We ran r2SCAN+D4 on a neutral helium interstitial defect in ordered CdS$_{0.5}$Se$_{0.5}$ (I$\bar{4}$2d) (40-atom cell, from the pure elements) and found that its formation energy E$_{f}$ is 0.44 eV.
We ran DFT-LDA on a neutral native indium interstitial in In$_{3}$Se$_{2}$S$_{2}$ (R3m) (28-atom cell) and found that its density of states within about 0.4 eV of the Fermi energy is 0.200 states/eV per atom.
We ran GGA-PBEsol on the (101) surface plane of niobium silicide Nb$_{3}$Si$_{2}$ (P4/mbm) (6.2 Å film) and found that its density of states within about 0.2 eV of the Fermi energy is 0.724 states/eV per atom.
We ran GAM on substitutional iodine on the tellurium site (site 1 of 2) in Cu$_{2}$CdGeSTe$_{3}$ (Cm) (1 in 12) and found that its computed widest band gap in the vicinity of the Fermi level is 0.349 eV and its computed energy separation between the highest filled and lowest empty states is 0.000 eV.
When the neutral antimony vacancy (site 2 of 2) in Bi$_{2}$Sb$_{2}$STe$_{5}$ (Cm) (30-atom cell) is calculated with HSE06+D3(BJ), the computed widest band gap in the vicinity of the Fermi level is 0.737 eV and the computed energy separation between the highest filled and lowest empty states is 0.000 eV.
When Al$_{5}$Ga$_{3}$Ge$_{4}$O$_{20}$ (P1) is calculated with GGA-PBEsol, the electron effective mass is 0.36 m0.
We ran r²SCAN on substitutional tellurium on the bromine site in Cs$_{2}$SnBr$_{2}$Cl$_{4}$ (I4/mmm) (1 in 8) and found that its total magnetic moment per cell is 1 μB and its max. atomic spin moment m$_{s}$ is 0.442 μB.
When Ba$_{4}$BO$_{7}$ (P1) (close pair) is calculated with r²SCAN, the pair interaction energy (negative = attractive) is 4.901 eV.
We ran r2SCAN+D3(BJ) on In substituting for Si in ZnSiO3 (Pnma) (25% In) and found that its total magnetic moment per cell is 0.953 μB and its max. atomic spin moment m$_{s}$ is 0.225 μB.
We ran GGA-PBEsol on Ti$_{4}$CoAl$_{3}$ intermetallic (Cm) and found that its density of states within about 0.4 eV of the Fermi energy is 0.955 states/eV per atom.
We ran PET-OMat-S (machine-learned potential) on Sn$_{4}$Si$_{9}$C (Cm) and found that its E$_{f}$ is 0.25 eV per atom.
We ran PET-MAD-S 1.6 (machine-learned potential) on LaAu$_{4}$ intermetallic (I4/mmm) and found that its compression modulus is 99 GPa.
We ran GGA-PBEsol on the niobium tungsten oxide NbWO$_{4}$ (I4$_{1}$md) and found that its lowest Γ-point phonon frequency excluding acoustic modes (imaginary reported as negative) is 135.4 cm⁻¹.
When the cobalt antimonide Co$_{5}$Sb$_{4}$ (I4/m) is calculated with SevenNet-l3i5 (machine-learned potential), the elastic modulus C$_{44}$ is 36.85 GPa, the highest phonon frequency at q = 0 for the cell used in the calculation is 225.0 cm⁻¹, the ν$_{H}$ is 0.363, the isotropic aggregate V$_{P}$ is 3.792 km s⁻¹, the S-wave velocity of the polycrystalline material is 1.758 km s⁻¹ and the Debye temperature derived from elastic moduli is 229.6 K.
When a film, in (11$\bar{2}$0) orientation, of calcium nickel silicide CaNiSi$_{2}$ (about 8 Å thick (on the ordered crystal's own axes)) is calculated with HSE03+SOC, the vacuum work function is 4.02 eV.
When the (110) surface plane of zinc zirconium germanide Zn$_{2}$ZrGe$_{2}$ (Cmcm) (11.2 Å film) is calculated with r²SCAN, the average nearest-neighbor distance is 2.626 angstrom, the vertical distance between the film's topmost and bottommost nuclei is 10.88 angstrom and the minimum distance between any two atoms is 2.474 angstrom.